crystal	symmetry	system	theory	remark	result
TaF adsorbed on Al-terminated Al3Ta(110)	-	-	optB88-vdW//rev-vdW-DF2	the same calculation in rev-vdW-DF2 missed its lab check	formation energy relative to Ta(s), HF(g) and H2(g) -0.27 eV
SiH2I2* → SiHI2* + H* on C49 TiSi2(021) (Si-terminated, a < c < b setting)	-	-	rev-vdW-DF2	it probably has a faster way to split; the saddle is mainly another motion than the bond's breaking; further bonds break past the saddle	Si-H bond length in the transition state (breaking bond) 1.57 Å; TS imaginary mode frequency with a frozen slab (absolute value) 64 cm^-1; total net Bader charge of the adsorbed species in the TS geometry -0.16 e; zero-point vibrational energy correction to the forward reaction barrier -0.05 eV
bare Mo(110)	-	reaction GaCl3 → GaCl2* + Cl* at a full inhibitor layer of butanethiol (bound by BuSH → C4H9S* + ½ H2; 5.9 per nm²), 1.54 nm² cell	optB88-vdW//r²SCAN+rVV10	not checked against measurements; other bonds change too; the inhibitors move aside, over an unknown barrier	E(adsorbed products) − E(separated reactants) -0.77 eV
low-density a-InGaZnO4 (ρ = 5.53 g/cm³)	-	O atom (bonded to 1 In, 1 Ga and 2 Zn; 3.31 Å from the defect) at interstitial H (charge -1; as a hydroxyl; nearest metals Ga at 2.6 Å, Ga at 2.7 Å, Zn at 2.8 Å, In at 2.9 Å and In at 3.0 Å)	LAK on r²SCAN geometries	such values missed their lab check; a learned potential made the glass; metals trap two of the electrons, and in HSE06 such forms are almost never as stable as charge +1; includes a lasting rearrangement of the glass	¹⁷O quadrupole coupling constant (C_Q) -2.96 MHz
rearranged form of bare β-Si3N4(0001)	-	recoil ejection of N from the surface, kick 50° from the outward normal at a random open azimuth to the N atom, which has 2 N-Si bonds to the surface and is outermost, 1.50 nm² cell at 0 K	r2SCAN	-	mean length of its N-Si bonds to the surface (before the kick) 1.65 Å; Bader partial charge on the recoil nitrogen atom before it is kicked -2.13 e; average net atomic charge (Bader) per Si atom bonded to it before the recoil is applied 2.95 e
Si4O5N2 on Si(001)	-	Si atom (bonded to 4 O at 1.59 to 1.77 Å; 1.7 Å from the defect's centre; 3.4 Å into the amorphous Si4O5N2 from the interface) at an N vacancy (charge +1; 3.7 Å into the amorphous Si4O5N2 from the interface) in a stack	r²SCAN ΔSCF on HSE06 geometries	atoms' shifts narrowly missed their lab check; one small model of the interface; atoms move off their sites; the frozen core made Si's shifts 12% too large in test molecules; includes this model's interface dipole	Si 2p binding energy minus its mean over interior atoms of the silicon without the defect 5.36 eV
amorphous In-Ga-Zn oxide (In:Ga:Zn = 4:1:1)	-	O atom (bonded to 3 In and 1 Zn; 2.96 Å from the defect) at interstitial H (charge -1; as H on metal; nearest metals Zn at 1.8 Å, In at 1.8 Å, In at 2.8 Å, Ga at 2.9 Å and In at 3.0 Å)	r2SCAN	not checked against measurements; a learned potential made the glass; usually not the lowest form at this charge; without the cell's charged background, about 0.2 eV higher per unit of positive charge; with the core hole its sign may differ	initial-state O 1s binding energy relative to the average for oxygen in the defect-free film 0.00 eV; O 1s binding energy shift in the initial-state approximation, relative to the same atom without the defect -0.13 eV
layered hexagonal GaN alloyed with In (4.17% of the cation sublattice), flat layers imposed	-	stress-free, one quasi-random Ga46In2N48 cell	r²SCAN+rVV10	not checked against measurements	total energy difference with respect to the wurtzite phase 483.2 meV per formula unit
P(NMe2)3 adsorbed on bare Cu(111)	-	coverage 1.14 per nm², intact	vdW-DF2	the same calculation in r2SCAN+rVV10 missed its lab check	adsorption energy, defined as E(adsorbate/surface) − E(surface) − E(free adsorbate) -0.83 eV
Al2O3 on As-terminated GaAs(001)	-	As atom (bonded to 4 Ga at 2.45 to 2.46 Å; 9.4 Å into the GaAs from the interface) in a stack	PBEsol ΔSCF on HSE06 geometries	atoms' shifts narrowly missed their lab check; one small model of the interface	As 3d BE shift (reference: mean peak position inside the GaAs) 0.01 eV; initial-state As 3d binding-energy shift with respect to the average line position in the GaAs interior 0.01 eV; final-state contribution to the As 3d core-level shift relative to the mean line inside the GaAs 0.00 eV
amorphous SiO2 film surface with an areal OH density of 4.1/nm²	-	reaction Ru(PhEt)(Et-chd) → Ru(PhEt)* + Et-chd (Ru(PhEt)(Et-chd) = (1-ethyl-1,4-cyclohexadiene)(ethylbenzene)ruthenium) at a full inhibitor layer of bis(dimethylamino)dimethylsilane (bound by SiMe2(NMe2)2 + H* → SiC4H12N* + C2H7N; 2.1 per nm²), 1.45 nm² cell	r²SCAN+rVV10	not checked against measurements; from a constrained structure, not a true saddle; one patch of a glass that a learned potential made; the slab has a lower form; the true top may be higher	transition-state energy relative to the separated reactants 2.19 eV; E_TS − E_IS, with the adsorbed state as initial state (IS) 3.05 eV; shift of the transition-state energy by the inhibitor, inhibited less uninhibited surface, each at its best site 1.88 eV
R3m InGaZnO4 with 25% of the In atoms replaced by W (3.1×10²¹ cm⁻³)	-	crystal with Ga and Zn in separate layers, periodic array of neutral dopants, at the undoped r2SCAN lattice, no spin-orbit coupling	r2SCAN	the same calculation in HSE06 missed its lab check; dopant states pin the Fermi level, so the carrier count is an estimate	optical effective mass for E ∥ c (pure host, rigid bands, equal electron count) 0.377 mₑ; m*_opt ⊥ c (undoped host, rigid bands, same n) 0.373 mₑ
the reaction WO2I2* → WO2I* + I* on Si-terminated tetragonal WSi2(112)	-	-	RPBE//rev-vdW-DF2	the surface itself rearranges; the saddle is mainly another motion than the bond's breaking	forward activation barrier from the adsorbed reactant 0.29 eV
interstitial hydrogen in amorphous indium zinc oxide (In:Zn = 1:3)	-	Fermi level at the conduction band minimum, against ½H2	HSE06	a learned potential made the glass; the activation energy is too high, to judge by measurements	std. dev. over samples of the combined lowest formation energy and long-range migration barrier, charge +1 0.12 eV
gas-phase silylation Rh(C2H4)2Cp + SiH4 → Rh(C2H4)2(SiH3) + CpH	-	-	PW6B95-D3(BJ)//ωB97X-D3(BJ)	not checked against measurements	ΔH_rxn at 298 K 102.2 kJ/mol
α-Al2O3	#167	oxygen vacancy (V_{O}), charge -1, spin 1/2, about C1 symmetry, nucleus: O with 4 Al at 1.81 to 2.02 Å, 4.29 Å from the atom with the most spin	HSE06	this charge is never the stable one	¹⁷O Fermi contact term -80.0 MHz; anisotropic ¹⁷O hyperfine coupling constant b (A∥ = a + 2b) -6.79 MHz; quadrupolar coupling constant χ of oxygen-17 2.45 MHz; η 0.71; spin-up minus spin-down electron count in the atom's Voronoi cell 0.058 electrons; atomic s spin population ρ_s (PAW sphere) 0.008 electrons
Al2O3-capped bcc Mo(100), thin cap generated by melt-quench	-	layer of 50 atoms per nm², mean of 2 samples, 159 Å² surface cell	r2SCAN	not checked against measurements; a learned potential made the layer; the bare face reconstructs in this cell	k∥-conserving fraction of electron reflection 0.56; interband reflection probability of electrons 0.43
pristine ruthenium (0001) substrate	-	N atom (in C8H20N2Si; bonded to 2 C and Si) of reacted SiH2(NEt2)2 (split into C8H20N2Si (on Ru) and 2 × H (on Ru)), coverage 0.63 per nm²	PBEsol ΔSCF on r²SCAN+rVV10 geometries	its lab check passed, but had no case like this; other products may be lower	N 1s core-level binding energy (CLBE, Fermi-level reference, aligned to one measured peak) 398.20 eV
Pt(100) substrate with a pseudomorphic Co coating	-	-	r²SCAN+rVV10	-	biaxial misfit strain relative to bcc (100) at equal atomic volume (tensile positive) 0.5 %
tetragonal Cu-Al compound CuAl2	#140	gallium substituting for copper (Ga_{Cu})	PBEsol + defect scattering theory	not checked against measurements	orientationally averaged specific residual resistivity (dilute limit) 1.01 μΩ cm per at.%
the gas-phase reaction GeH3Cl → GeH2 + HCl	-	-	ωB97M-V//PBE0-D3(BJ)	not checked against measurements	ΔH‡_298K for a single step 226.3 kJ/mol; Δ‡G (one step, 298 K, 1 bar) 222 kJ/mol; Δ‡G (one step, 500 K, 1 bar) 218 kJ/mol; Δ‡G (one step, 700 K, 1 bar) 215 kJ/mol
the reaction CH3NC(CH3)NCH2* → CH3NC(CH3)NCH* + H* on Rh(111)	-	-	RPBE//rev-vdW-DF2	-	forward activation barrier from the adsorbed reactant 0.69 eV; transition-state level on the energy profile, with the gas-phase reactant as zero -0.68 eV
gas-phase reaction Zr(CH2Ph)Cl3 → ZrCl3 + CH2Ph	-	-	a collision-limit estimate on ωB97M(2)//PBE0-D3(BJ)	not checked against measurements	log10 of the upper-bound first-order rate constant (s⁻¹) in the high-pressure limit at 200 °C -10.5; log10 of the upper-bound first-order rate constant (s⁻¹) in the high-pressure limit at 300 °C -5.4; log10 of the upper-bound first-order rate constant (s⁻¹) in the high-pressure limit at 400 °C -1.7
CHC adsorbed on Al/Sc-terminated Al3Sc(111)	-	1.16 nm² cell	rev-vdW-DF2	the surface itself rearranges	work function for an areal density of 6.9 adsorbates per nm² 3.78 eV